Calculated properties

LDA + Landauer transport predicts that Mn at the Σ11 (113)[1-10] symmetric tilt grain boundary in fcc Ir (substituting for Ir, 2.72 solute atoms per nm²) (remark: the same calculation in r2SCAN missed its lab check on pure metals' clean boundaries; what a magnetic solute adds depends strongly on the functional; may not be converged) has a spin-resolved specific resistance (spin up) of 0.624 fΩ m² and a specific resistance for spin-down electrons of 0.793 fΩ m². r2SCAN + Landauer transport gives the Σ27 (552)[1-10] symmetric tilt grain boundary in CsCl-type RuAl (remark: this method missed its lab check on pure metals' clean boundaries) a spin-resolved specific resistance (spin up) of 2.69 fΩ m² and a specific resistance for spin-down electrons of 2.77 fΩ m². LDA + Landauer transport gives Mn at the Σ11 STGB (boundary plane (113), tilt axis [1-10]) in fcc Rh (Rh-site substitution, solute areal density 8.35 nm⁻²) (remark: the same calculation in r2SCAN missed its lab check on pure metals' clean boundaries; what a magnetic solute adds depends strongly on the functional; may not be converged) a spin-resolved specific resistance (spin up) of 0.529 fΩ m² and a specific resistance for spin-down electrons of 1.23 fΩ m². PBEsol + Landauer transport predicts that the hcp Ti(0001) / Si-terminated fluorite CoSi2(111) junction (stack given from the bottom upwards, 12:7 matched surface cells, coherency strain up to 1.1%, azimuthal misorientation 11° between successive crystals' close-packed rows) (remark: the same calculation in r2SCAN missed its lab check on sharp joins of pure metals; an idealized interface; may not be converged; its magnetic state is unsure) has a spin-resolved specific resistance (spin up) of 5.24 fΩ m² and a specific resistance for spin-down electrons of 5.22 fΩ m². r2SCAN + Landauer transport gives the CsCl-type NiAl Σ3 (112)[1-10] symmetric tilt boundary with Co replacing Al (GB solute coverage = 2.49 atoms nm⁻²) (remark: this method missed its lab check on pure metals' clean boundaries; the functionals differ widely on the added resistance; what a magnetic solute adds depends strongly on the functional; may not be converged) a spin-resolved specific resistance (spin up) of 0.649 fΩ m² and a specific resistance for spin-down electrons of 0.914 fΩ m². r2SCAN + Landauer transport gives Mn at the Σ7 (21-30)[0001] STGB of Ru (hcp) (Ru-site substitution, solute areal density 1.64 nm⁻²) (remark: this method missed its lab check on pure metals' clean boundaries; what a magnetic solute adds depends strongly on the functional; may not be converged) a spin-resolved specific resistance (spin up) of 1.41 fΩ m² and a specific resistance for spin-down electrons of 1.38 fΩ m². r2SCAN + Landauer transport predicts that the MnP-type NiSi(010) / 4 atomic planes of hcp Ti(0001) / bcc W(110) junction (stack listed bottom to top, 3:12:13 surface unit cells, maximum strain 2.9%, twist between close-packed rows of successive crystals 13° then 0°) (remark: this method missed its lab check on sharp joins of pure metals; an idealized interface) has a spin-resolved specific resistance (spin up) of 9.78 fΩ m² and a specific resistance for spin-down electrons of 9.40 fΩ m². LDA + Landauer transport gives the Σ9 (114)[1-10] symmetric tilt grain boundary in rock-salt HfN (remark: the same calculation in r2SCAN missed its lab check on pure metals' clean boundaries; its magnetic state is unsure) a spin-resolved specific resistance (spin up) of 4.44 fΩ m² and a specific resistance for spin-down electrons of 4.44 fΩ m². LDA + Landauer transport gives the hcp Ti(0001) / bcc Mo(110) junction (the lowest in energy of 3 small samples, listed from the bottom up, matched at 14:15 surface cells, strained by up to 0.7%, close-packed rows parallel, with about 50% of the atoms exchanged at random between the two interfacial planes) (remark: the same calculation in r2SCAN missed its lab check on sharp joins of pure metals; the mixing is imposed, and needn't be stable; may not be converged; its magnetic state is unsure) a spin-resolved specific resistance (spin up) of 4.26 fΩ m² and a specific resistance for spin-down electrons of 4.26 fΩ m². r2SCAN + Landauer transport gives a melt-quenched TiN interlayer about 10 Å thick between bcc Mo(110) electrodes (ground state among 3 small samples only, first-named layer at the bottom, close-packed rows parallel across the stack) (remark: this method missed its lab check on sharp joins of pure metals; a learned potential made the glass; the film has reacted with the leads) a spin-resolved specific resistance (spin up) of 8.16 fΩ m² and a specific resistance for spin-down electrons of 8.23 fΩ m². r2SCAN + Landauer transport gives the hcp Ti(0001) / C54 TiSi2(001) junction (stacking order from bottom to top, 19:7 coincidence of surface cells, maximum strain 0.9%, 11° twist between close-packed rows of successive crystals, axes chosen so that a < b < c) (remark: this method missed its lab check on sharp joins of pure metals; an idealized interface; may not be converged) a spin-resolved specific resistance (spin up) of 7.85 fΩ m² and a specific resistance for spin-down electrons of 7.43 fΩ m². r2SCAN + Landauer transport predicts that the B20 CoSi(001) / one sheet of graphene / B20 CoSi(001) junction (stacking order bottom→top, 4:15:4 surface-cell matching, strains up to 1.5%, each layer's close-packed direction rotated by 7°, then 7°, relative to the one beneath, sheet aligned by its zigzag rows) (remark: this method missed its lab check on sharp joins of pure metals; an idealized interface; sensitive to the cell, as the crystal has few channels; its magnetic state is unsure; a lower structure may exist) has a spin-resolved specific resistance (spin up) of 1420 fΩ m² and a specific resistance for spin-down electrons of 1710 fΩ m². r2SCAN + Landauer transport gives Co impurity at the fcc Cu Σ9 (221)[1-10] symmetric tilt GB (Cu-site substitution, solute areal density 2.61 nm⁻²) (remark: this method missed its lab check on pure metals' clean boundaries; the solute hardly binds there; the solute's site lies off the boundary plane; the functionals differ widely on the added resistance; what a magnetic solute adds depends strongly on the functional; may not be converged) a spin-resolved specific resistance (spin up) of 0.514 fΩ m² and a specific resistance for spin-down electrons of 0.713 fΩ m². PBEsol + Landauer transport gives the fcc Cu(111) / L10 TiAl(101) junction (listed from the bottom up, matched at 18:7 surface cells, strained by up to 1%, each crystal's close-packed rows turned from the last one's by 19°) (remark: the same calculation in r2SCAN missed its lab check on sharp joins of pure metals; an idealized interface; its magnetic state is unsure) a spin-resolved specific resistance (spin up) of 2.20 fΩ m² and a specific resistance for spin-down electrons of 2.20 fΩ m². r2SCAN + Landauer transport predicts that the (31-41) twin boundary in AlB2-type TiB2 (remark: this method missed its lab check on pure metals' clean boundaries) has a spin-resolved specific resistance (spin up) of 8.59 fΩ m² and a specific resistance for spin-down electrons of 7.50 fΩ m². PBEsol + Landauer transport gives fcc Cu(111) / ≈10 Å melt-quenched a-Ti2ON / fcc Cu(111) (lowest-energy sample out of 3 small ones, listed bottom-up, close-packed directions aligned, the two leads aligned) (remark: the same calculation in r2SCAN missed its lab check on sharp joins of pure metals; a learned potential made the glass; its magnetic state is unsure) a spin-resolved specific resistance (spin up) of 6.79 fΩ m² and a specific resistance for spin-down electrons of 6.79 fΩ m². LDA + Landauer transport gives the (110) bcc Mo/(111) fcc Cu junction incorporating 45.2 interfacial O atoms per nm² of contact area (stack given from the bottom upwards, 11:14 matched surface cells, coherency strain up to 1.7%, azimuthal misorientation 4° between successive crystals' close-packed rows) (remark: the same calculation in r2SCAN missed its lab check on sharp joins of pure metals; an idealized interface; its magnetic state is unsure; a lower structure may exist) a spin-resolved specific resistance (spin up) of 20.7 fΩ m² and a specific resistance for spin-down electrons of 22.4 fΩ m². LDA + Landauer transport predicts that the symmetric tilt boundary on the (20-21) plane of hcp titanium, rotation axis [1-210] (remark: the same calculation in r2SCAN missed its lab check; the boundary changed form in its last relaxation; its magnetic state is unsure) has a spin-resolved specific resistance (spin up) of 3.65 fΩ m² and a specific resistance for spin-down electrons of 3.65 fΩ m². r2SCAN + Landauer transport gives a melt-quenched MoO2 interlayer about 10 Å thick between bcc Mo(110) electrodes (ground state among 3 small samples only, first-named layer at the bottom, close-packed rows parallel across the stack) (remark: this method missed its lab check on sharp joins of pure metals; a learned potential made the glass; the film has reacted with the leads) a spin-resolved specific resistance (spin up) of 22.5 fΩ m² and a specific resistance for spin-down electrons of 46.9 fΩ m². r2SCAN + Landauer transport predicts that the Σ3 (112)[1-10] symmetric tilt grain boundary (coherent twin) in bcc V (remark: this method missed its lab check; may be that of a magnetically ordered state, which other functionals don't give; may not be converged; its magnetic state is unsure) has a spin-resolved specific resistance (spin up) of 3.91 fΩ m² and a specific resistance for spin-down electrons of 3.91 fΩ m². r2SCAN + Landauer transport gives the B20 CoSi(001) / about 10 Å of melt-quenched TaN / B20 CoSi(001) junction (ground state among 3 small samples only, first-named layer at the bottom, close-packed rows parallel across the stack) (remark: this method missed its lab check on sharp joins of pure metals; a learned potential made the glass; sensitive to the cell, as the crystal has few channels) a spin-resolved specific resistance (spin up) of 81.5 fΩ m² and a specific resistance for spin-down electrons of 156 fΩ m². PBEsol + Landauer transport gives the D513 Ni2Al3(11-20) / 7 atomic planes of N-terminated rock-salt TiN(111) / D513 Ni2Al3(11-20) junction (listed from the bottom up, matched at 3:14:3 surface cells, strained by up to 4.1%, each crystal's close-packed rows turned from the last one's by 17° then 17°) (remark: the same calculation in r2SCAN missed its lab check on sharp joins of pure metals; an idealized interface; its magnetic state is unsure; a lower structure may exist) a spin-resolved specific resistance (spin up) of 11.8 fΩ m² and a specific resistance for spin-down electrons of 11.8 fΩ m². LDA + Landauer transport gives Mn at the Σ3 (112)[1-10] symmetric tilt grain boundary (coherent twin) in bcc Mo (Mo-site substitution, solute areal density 1.37 nm⁻²) (remark: the same calculation in r2SCAN missed its lab check on pure metals' clean boundaries; the functionals differ widely on the added resistance; what a magnetic solute adds depends strongly on the functional; the functionals differ on the solute's moment; may not be converged) a spin-resolved specific resistance (spin up) of 1.37 fΩ m² and a specific resistance for spin-down electrons of 1.28 fΩ m². LDA + Landauer transport predicts that the Ru2Al3(110)/O/Ru2Al3(110) sandwich (Os2Al3-type Ru2Al3, 8 O atoms per nm²) (sequence from the lowest layer up, close-packed atomic rows parallel to each other) (remark: the same calculation in r2SCAN missed its lab check on sharp joins of pure metals; an idealized interface; its magnetic state is unsure; a lower structure may exist) has a spin-resolved specific resistance (spin up) of 11.9 fΩ m² and a specific resistance for spin-down electrons of 11.9 fΩ m².